Within AM05, the Ba$_2$F$_2$Mn$_2$OSe$_2$(100) surface (space group I4/mmm, tetragonal) (film thickness 6.4 Å) (remark: doubtful: it includes the strain energy of another functional's geometry) is found to have a γ$_{surf}$ of 0.78 J m-2.
Within revPBE, the MoW$_4$(010) surface (space group Fmmm, orthorhombic) (film thickness 4.5 Å) (remark: doubtful: it includes the strain energy of another functional's geometry) is found to have a γ$_{surf}$ of 3.10 J m-2.
the LiSbTe$_2$(11$\bar{2}$0) surface (space group P$\bar{3}$m1, trigonal) (film thickness 6.4 Å) was studied in PET-MAD-S 1.6 (machine-learned potential), where its γ$_{surf}$ equals 0.48 J m-2.
Experimentally, CaO (Fm-3m) has a mean surface energy of 1.31 J/m² (298 K, surface enthalpy). Within rigid-ion Morse (force field), the rocksalt CaO(110) surface (film thickness 13.3 Å) is found to have a γ$_{surf}$ of 1.47 J m-2.
the B19 IrW(001) surface (film thickness 9.7 Å) was studied in optB86b-vdW (remark: doubtful: it includes the strain energy of another functional's geometry), where its γ$_{surf}$ equals 2.94 J m-2.
The (010) surface of CuTe2Br (space group P21/c) (7.2 Å film) was studied in MACE-MPA-0 (machine-learned potential), where its γ$_{surf}$ equals 0.18 J m-2.
The (11-20) surface of In2NP (space group P3m1) (5.8 Å film) was studied in PET-OMAD-S (machine-learned potential), where its γ$_{surf}$ equals 0.65 J m-2.
Within DFT-LDA, the BiIn$_2$Sb(010) surface (space group P2$_1$/m, monoclinic) (film thickness 7.2 Å) (remark: doubtful: it includes the strain energy of another functional's geometry) is found to have a γ$_{surf}$ of 0.55 J m-2.
the fergusonite NbO$_4$Y(010) surface (film thickness 16.6 Å) was studied in PET-OMAD-S+D3(BJ) (machine-learned potential), where its γ$_{surf}$ equals 1.67 J m-2.
Within GGA-PBEsol, the GeNi$_2$Si(010) surface (space group Pmc2$_1$, orthorhombic) (film thickness 11.3 Å) is found to have a γ$_{surf}$ of 2.27 J m-2.
Within PET-OMat-S+D3(BJ) (machine-learned potential), the (010) surface of sinoite (N$_2$OSi$_2$) (film thickness 5.5 Å) is found to have a γ$_{surf}$ of 2.30 J m-2.
The (100) surface of PtNiAl2 (space group I4/mmm) (4.1 Å film) was studied in r²SCAN, where its γ$_{surf}$ equals 1.60 J m-2.
Experiment gives O2Si (quartz, P3121) a mean surface energy of 0.78 J/m² (powder). Within SevenNet-0 (machine-learned potential), the alpha-quartz O$_2$Si(0001) surface (film thickness 7.4 Å) is found to have a γ$_{surf}$ of 2.21 J m-2.
the B$_2$CoW$_2$(100) surface (space group Immm, orthorhombic) (film thickness 6.3 Å) was studied in GGA-PBEsol, where its γ$_{surf}$ equals 4.21 J m-2.
the Co$_2$NiSi$_6$(100) surface (space group Immm, orthorhombic) (film thickness 7.5 Å) was studied in GGA-PBE (remark: doubtful: it includes the strain energy of another functional's geometry), where its γ$_{surf}$ equals 1.54 J m-2.
Within GGA-PBE, the (001) surface of ZrTiO4 (space group P2/c) (5.2 Å film) is found to have a γ$_{surf}$ of 0.93 J m-2.
Within r²SCAN+SOC, the CuTaZr(100) surface (space group I4mm, tetragonal) (film thickness 4.3 Å) (remark: doubtful: it includes the strain energy of another functional's geometry) is found to have a γ$_{surf}$ of 2.24 J m-2.
Within GGA-PBE, the O$_4$SiSn(100) surface (space group Pmn2$_1$, orthorhombic) (film thickness 7.4 Å) (remark: doubtful: it includes the strain energy of another functional's geometry) is found to have a γ$_{surf}$ of 1.45 J m-2.
Within r²SCAN, the Co$_2$Ge$_2$La(101) surface (space group I4/mmm, tetragonal) (film thickness 3.8 Å) (remark: doubtful: it includes the strain energy of another functional's geometry) is found to have a γ$_{surf}$ of 1.42 J m-2.
the MoSi(001) surface (space group P2$_1$3, cubic) (film thickness 4.9 Å) was studied in r²SCAN (remark: doubtful: it includes the strain energy of another functional's geometry), where its γ$_{surf}$ equals 2.15 J m-2.
When ZrO2 (phase not stated) is measured, the mean surface energy is 0.6 J/m². The (100) surface of ZrO2 (space group Pca21) (10.5 Å film) was studied in SevenNet-0 (machine-learned potential), where its γ$_{surf}$ equals 1.02 J m-2.
the B1 BrCs(001) surface (film thickness 10.8 Å) was studied in GGA-PBEsol, where its γ$_{surf}$ equals 0.09 J m-2.
Within PET-OMat-S (machine-learned potential), the (010) surface of NiAgAl2 (space group C2/m) (5.7 Å film) is found to have a γ$_{surf}$ of 1.21 J m-2.
Within r²SCAN+rVV10, the Al$_2$CO(11$\bar{2}$0) surface (space group P$\bar{6}$m2, hexagonal) (film thickness 5.2 Å) (remark: doubtful: it includes the strain energy of another functional's geometry) is found to have a γ$_{surf}$ of 1.65 J m-2.
the AlLiO$_2$(001) surface (space group P4$_1$2$_1$2, tetragonal) (film thickness 7.9 Å) was studied in PBEsol+D3 (remark: doubtful: it includes the strain energy of another functional's geometry), where its γ$_{surf}$ equals 1.90 J m-2.
the LuO$_3$Sc(001) surface (space group C2/m, monoclinic) (film thickness 5.9 Å) was studied in GGA-PBEsol, where its γ$_{surf}$ equals 0.98 J m-2.
Within MS2, the As$_2$GaIn$_3$P$_2$(010) surface (space group Cm, monoclinic) (film thickness 4.2 Å) (remark: doubtful: it includes the strain energy of another functional's geometry) is found to have a γ$_{surf}$ of 0.53 J m-2.
the fcc Ca(110) surface (film thickness 5.9 Å) was studied in PET-OMat-S (machine-learned potential), where its γ$_{surf}$ equals 0.47 J m-2.
Within DFT-LDA, the GeN$_2$Zn(11$\bar{2}$0) surface (space group R3m, rhombohedral) (film thickness 4.8 Å) (remark: doubtful: it includes the strain energy of another functional's geometry) is found to have a γ$_{surf}$ of 1.64 J m-2.
Within GGA-PBE, the Al$_2$Ni(11$\bar{2}$0) surface (space group P$\bar{3}$m1, trigonal) (film thickness 5.6 Å) (remark: doubtful: it includes the strain energy of another functional's geometry) is found to have a γ$_{surf}$ of 1.40 J m-2.
Within PET-OMat-S (machine-learned potential), the α-Co$_2$Si(100) surface (film thickness 4.9 Å) is found to have a γ$_{surf}$ of 2.15 J m-2.
Within GGA-PBE, the Au$_2$CuPt$_3$(100) surface (space group C2/m, monoclinic) (film thickness 17.3 Å) is found to have a γ$_{surf}$ of 1.46 J m-2.